DFT results

aqueous oxidation of the Si-H bond of Si(OSiH3)3-H (a cluster model of silicon's native oxide) by HO2⁻, stepwise oxidation mechanism, 3 additional explicit waters, etchant concentration 1 mol/L | r2SCAN-D4/SMD//B3LYP-D4 (remark: this method missed its lab check) | G(reactant complex) − G(separated reactants) at 25 °C 25.1 kJ/mol | activation free energy from the separated reactants to the first transition state (Si–O bond formation) at 25 °C 30.2 kJ/mol | ΔG(INT) vs. separated reactants (adduct, 25 °C) -1.9 kJ/mol | Gibbs free energy of TS2 (H–O formation, Si–H and O–O cleavage, H transfer) relative to the separated reactants at 25 °C 13.0 kJ/mol | G_rel of the product complex (25 °C, reference: infinitely separated reactants) -459.8 kJ/mol
aqueous MoO2(OH)-OMoO2OH + HBr reaction (Mo–O cleavage, MoO3 cluster model), pathway with the new ligand coordinating to the metal first, 3 additional explicit waters, preformed etchant complex at 1 mol/L | ωB97M-V/C-PCM//B3LYP-D4 (remark: this method missed its lab check; includes the metal's uptake of water; the metal may hold too few waters; forms with a further bridge, which can be much lower, were left out) | G(reactant complex) − G(separated reactants) at 25 °C 11.9 kJ/mol | activation free energy from the separated reactants to the first transition state (Mo–Br bond formation) at 25 °C 23.4 kJ/mol | Gibbs free energy of the intermediate (bond intact, new non-water ligand on the metal) relative to the separated reactants at 25 °C 13.6 kJ/mol | G_rel of the product complex (25 °C, reference: infinitely separated reactants) 26.3 kJ/mol
Si–N bond-breaking step in wet etching of silicon nitride by aqueous HF in the presence of H3O⁺ (SiF-NH at one corner of a Si4(NH)6 cage cluster, H at the others), 3 extra explicit H2O, [preassociated etchant] = 1 M, associative mechanism | PBE0-D3(BJ)/SMD//B3LYP-D4 (remark: this method missed its lab check) | G(reactant complex) − G(separated reactants) at 25 °C -20.4 kJ/mol | Gibbs free energy of the first transition state (Si-F bond formation and 2 H transfers) relative to the separated reactants at 25 °C -4.5 kJ/mol | ΔG(INT) vs. separated reactants (adduct, 25 °C) -81.5 kJ/mol | G_rel of the product complex (25 °C, reference: infinitely separated reactants) -156.0 kJ/mol
NH3-mediated Zr–O bond hydrolysis in Zr(OH)3–OZr(OH)3 (ZrO2 cluster model) in water, 3 extra explicit H2O, [etchant] = 1 M, hydrolysis pathway | r2SCAN-D4/SMD//B3LYP-D4 (remark: this method missed its lab check; includes the metal's uptake of water; the metal may hold too few waters; forms with a further bridge, which can be much lower, were left out) | G(reactant complex) − G(separated reactants) at 25 °C -63.8 kJ/mol | G_rel of the product complex (25 °C, reference: infinitely separated reactants) -25.4 kJ/mol
aqueous cleavage of the Si-H bond of Si(OSiH3)3-H (a cluster model of silicon's native oxide) by HF with H3O⁺, 3 extra explicit H2O, [preassociated etchant] = 1 M, associative mechanism | r2SCAN-D4/SMD//B3LYP-D4 (remark: this method missed its lab check) | G(reactant complex) − G(separated reactants) at 25 °C 41.9 kJ/mol | Gibbs free energy of the first transition state (Si-F bond formation and 2 H transfers) relative to the separated reactants at 25 °C 70.9 kJ/mol | ΔG(INT) vs. separated reactants (adduct, 25 °C) 66.0 kJ/mol | Gibbs energy change from the separated reactants to transition state 2 (Si–H bond scission accompanied by hydrogen transfer) at 25 °C 83.5 kJ/mol | G_rel of the product complex (25 °C, reference: infinitely separated reactants) -70.8 kJ/mol
the aqueous cleavage of the Zn-O bond of Zn(OH)(H2O)2-OGa(OH)2(H2O) (a cluster model of an oxide of In, Ga, Zn or Sn, such as IGZO or ITO) by oxalic acid, 3 further explicit waters, etchant at 1 mol/L, a path on which the metal first binds the new group | PBE0-D3(BJ)/SMD//B3LYP-D4 (remark: this method missed its lab check; includes the metal's uptake of water; the metal may hold too few waters; forms with a further bridge, which can be much lower, were left out) | G(reactant complex) − G(separated reactants) at 25 °C -49.1 kJ/mol | activation free energy from the separated reactants to the first transition state (Zn–O bond formation) at 25 °C -35.0 kJ/mol | Gibbs free energy of the first intermediate (bond intact, new non-water ligand on the metal) relative to the separated reactants at 25 °C -58.6 kJ/mol | free energy of the second transition state (formation of the Zn–O bond) relative to the isolated reactants at 25 °C -41.5 kJ/mol | Gibbs energy of the 2nd intermediate with respect to the infinitely separated reactants at 25 °C (bond retained, new group other than water coordinated to the metal) -60.3 kJ/mol | ΔG of INT3 vs. separated reactants (bond intact, new ligand other than H2O on the metal, 25 °C) -71.0 kJ/mol
Si–H bond cleavage in Si(OH)2F-H by HF in aqueous solution, with 3 extra explicit water molecules and 1 M etchant, via an associative route | ωB97M-V/C-PCM//B3LYP-D4 (remark: this method missed its lab check) | G(reactant complex) − G(separated reactants) at 25 °C 19.4 kJ/mol | Gibbs free energy of the first transition state (Si-F bond formation and 2 H transfers) relative to the separated reactants at 25 °C 37.9 kJ/mol | ΔG(INT) vs. separated reactants (adduct, 25 °C) 29.5 kJ/mol | Gibbs energy change from the separated reactants to transition state 2 (Si–H bond scission accompanied by hydrogen transfer) at 25 °C 75.7 kJ/mol | G_rel of the product complex (25 °C, reference: infinitely separated reactants) -79.6 kJ/mol
aqueous TiF3-OTi(OH)3 + F⁻ reaction (Ti–O cleavage, TiO2 cluster model), 3 additional explicit H₂O, etchant at 1 mol L⁻¹, path starting with binding of the new group at the metal center | LC-ωPBE-D3(BJ)/SMD//B3LYP-D4 (remark: this method missed its lab check; includes the metal's uptake of water; the metal may hold too few waters; forms with a further bridge, which can be much lower, were left out) | G(reactant complex) − G(separated reactants) at 25 °C -20.4 kJ/mol | ΔG‡(TS1) vs. separated reactants (Ti–F formation + H transfer, 25 °C) 7.9 kJ/mol | Gibbs free energy of the first intermediate (bond intact, new non-water ligand on the metal) relative to the separated reactants at 25 °C -49.1 kJ/mol | relative Gibbs energy of TS2 (3 H transfers, 25 °C, separated reactants = 0) -4.9 kJ/mol | Gibbs energy of the 2nd intermediate with respect to the infinitely separated reactants at 25 °C (bond retained, new group other than water coordinated to the metal) -35.2 kJ/mol | relative Gibbs energy of TS3 (Ti-O scission, 25 °C, separated reactants = 0) -6.4 kJ/mol
H2PO4⁻-induced splitting of Al(OH)2(H2O)-NHAl(OH)2(H2O) (AlN model cluster) at its Al–N bond under aqueous conditions, 3 additional explicit H₂O, etchant at 1 mol L⁻¹, path starting with binding of the new group at the metal center | ωB97M-V/C-PCM//B3LYP-D4 (remark: this method missed its lab check; includes the metal's uptake of water; the metal may hold too few waters; forms with a further bridge, which can be much lower, were left out) | G(reactant complex) − G(separated reactants) at 25 °C -23.7 kJ/mol | activation free energy from the separated reactants to the first transition state (Al–O bond formation) at 25 °C -0.2 kJ/mol | Gibbs free energy of the intermediate (bond intact, new non-water ligand on the metal) relative to the separated reactants at 25 °C -51.8 kJ/mol | free energy of the second transition state (Al–N bond breaking) relative to the isolated reactants at 25 °C -18.7 kJ/mol | G_rel of the product complex (25 °C, reference: infinitely separated reactants) -85.3 kJ/mol
InCl2(H2O)-NH2 + H2O2 reaction in water (In–N bond oxidation, cluster model of InN), stepwise oxidation mechanism, 3 additional explicit waters, etchant concentration 1 mol/L | ωB97M-V/SMD//B3LYP-D4 (remark: this method missed its lab check; includes the metal's uptake of water; the metal may hold too few waters) | G(reactant complex) − G(separated reactants) at 25 °C 3.7 kJ/mol | Gibbs free energy of the intermediate (bond intact, new non-water ligand on the metal) relative to the separated reactants at 25 °C -8.6 kJ/mol | G_rel of the product complex (25 °C, reference: infinitely separated reactants) -86.4 kJ/mol
aqueous oxidation of the Si-Si bond of SiH3-SiH3 (a cluster model of silicon) by peracetic acid, +3 explicit H2O, 1 M etchant, 1-step oxidation | DLPNO-CCSD(T)/CBS//B3LYP-D4 plus ωB97M-V/SMD solvation (remark: this method missed its lab check) | G(reactant complex) − G(separated reactants) at 25 °C 26.3 kJ/mol | Gibbs energy of the transition state relative to the separated reactants (2 Si-O bonds form, Si-Si breaks, O-O breaks and H transfer, 25 °C) 115.1 kJ/mol | G_rel of the product complex (25 °C, reference: infinitely separated reactants) -486.6 kJ/mol
the aqueous cleavage of the Ge-S bond of Ge(OH)3-SGeH3 (a cluster model of sulfur-passivated germanium) by HF with H3O⁺, 3 further explicit waters, etchant at 1 mol/L, its parts already together, associative path | ωB97M-V/C-PCM//B3LYP-D4 (remark: this method missed its lab check) | G(reactant complex) − G(separated reactants) at 25 °C 21.6 kJ/mol | free energy of intermediate 1 (adduct) at 25 °C with respect to the separated reactants 52.8 kJ/mol | Gibbs free energy of the second transition state (H transfer) relative to the separated reactants at 25 °C 71.2 kJ/mol | relative Gibbs energy of the adduct INT2 (25 °C, separated reactants as zero) 40.0 kJ/mol | G_rel of the product complex (25 °C, reference: infinitely separated reactants) 43.5 kJ/mol